DFT results

Au2HfTe3 [No. 12]; r2SCAN+rVV10; average volume per atom: 26.8 Å3/atom
CsTcH2Br8 [P-1]; HSE06; computed direct band gap: 0.99 eV
Ca3Au7Sn4 [Imm2]; r2SCAN; bare plasma frequency ω_pl: 3.81 eV; square root of the mean-square Fermi velocity: 5.95 ×10⁵ m/s; ρ_0 × λ: 22.2 ×10⁻¹⁶ Ω m²; smallest principal plasma frequency: 3.03 eV; largest principal plasma frequency: 4.66 eV; ρ × λ (best axis): 16.1 ×10⁻¹⁶ Ω m²
EuPb3 [No. 221]; r2SCAN; G: 23.3 GPa; Young's modulus: 59.3 GPa; Poisson's ratio (μ): 0.27; theoretical density: 10.7 g/cm³; K: 43.4 GPa; universal anisotropy: 0.08
KTl2F8 [No. 12]; r2SCAN; energy above hull (E_hull): 19 meV per atom; atomisation energy per atom: 3.14 eV atom⁻¹; theoretical density: 6.47 g/cm³; heat of formation with spin-orbit effects included: -2.023 eV atom⁻¹
YIn2GeTe4 [No. 10]; r2SCAN+rVV10; G: 23.6 GPa; Young's modulus: 60.0 GPa; Poisson's ratio (μ): 0.27; theoretical density: 6.16 g/cm³; K: 43.2 GPa; universal anisotropy: 1.5
YNi2 [No. 191]; r2SCAN; unscreened Drude plasma frequency ħω_p: 3.51 eV; unscreened plasma energy (minimum over polarisation directions): 3.42 eV; energy of the lowest-lying plasmon: 8.42 eV; fraction of incident sunlight absorbed by an opaque specimen: 41 %; luminous transmittance of a 10 nm thick film: 18 %; width of the energy range where the principal components of Re ε differ in sign: 0.00 eV
Rb2WCl6 [C2/m]; HSE06; computed direct band gap: 1.46 eV